{"compound": "Ti2ZnN", "space_group": "P63/mmc", "method": "PBEsol+DMFT", "long-time d-shell moment in the paramagnet (maximum over sites) [Bohr magnetons]": 0.111, "highest instantaneous on-site magnetic moment of the d electrons [Bohr magnetons]": 1.575, "quasiparticle mass renormalization": 1.188}
{"compound": "Mo2PtS6", "space_group": "P-3m1", "method": "PBEsol+DMFT", "long-time d-shell moment in the paramagnet (maximum over sites) [Bohr magnetons]": 0.136, "highest instantaneous on-site magnetic moment of the d electrons [Bohr magnetons]": 1.809, "quasiparticle mass renormalization": 1.145}
{"compound": "cubic MnAg2Sn", "space_group": "Fm-3m", "method": "PBEsol+DMFT", "long-time d-shell moment in the paramagnet (maximum over sites) [Bohr magnetons]": 3.802, "highest instantaneous on-site magnetic moment of the d electrons [Bohr magnetons]": 3.871}
{"compound": "tetragonal CaRhC", "space_group": "P4_2/mmc", "method": "PBEsol+DMFT", "long-time d-shell moment in the paramagnet (maximum over sites) [Bohr magnetons]": 0.047, "highest instantaneous on-site magnetic moment of the d electrons [Bohr magnetons]": 1.144, "quasiparticle mass renormalization": 1.042}